First-principles data

| crystal | space group | case | method | formation energy [eV atom⁻¹] | measured |
|---|---|---|---|---|---|
| CrMoCl₆ | No. 162 | - | r²SCAN+U | -1.32 | - |
| Ca₃CoNi₇Cu | No. 160 | - | r2SCAN meta-GGA | -0.07 | - |
| Ca(N₃)₂ | No. 70 | - | r2SCAN meta-GGA | -0.20 | formation enthalpy = 3.5 kcal/mol (298 K) |
| Ru₅IrSi₄ | No. 99 | ISPIN = 1 | DFT (PBE) | -0.45 | - |
| CuI | Fm-3m | - | r²SCAN+rVV10 | 0.03 | CuI (F-43m): formation enthalpy = -67.8 kJ/mol (298.15 K) |
| CuZnPS₄ | No. 82 | - | r²SCAN+rVV10 | -0.52 | - |
| RbHg₃Te | No. 187 | - | r2SCAN meta-GGA | -0.28 | - |
| LiCo2O4 | P2/m | - | r²SCAN+U+rVV10 | -1.34 | - |
| Cs₂NaAuBr₆ | No. 139 | - | HSEsol | -1.19 | - |
| SO₃ | No. 14 | - | r²SCAN+rVV10 | -1.16 | formation enthalpy = -454.51 kJ/mol (beta) |
| BaBi₂NiO₆ | No. 4 | - | r²SCAN+U | -1.60 | - |
| PbCdBr₄ | No. 166 | - | HSE06+D3 | -0.94 | - |
| AgCrSe2 | Fd-3m | - | r2SCAN meta-GGA | -0.53 | - |
| Sr8Fe2P2S7 | C2/m | - | r²SCAN+rVV10 | -1.98 | - |
| GdPt2Ge2 | I4/mmm | - | r2SCAN meta-GGA | -0.85 | - |
| TlU₂O₆ | No. 67 | - | r2SCAN meta-GGA | -2.96 | - |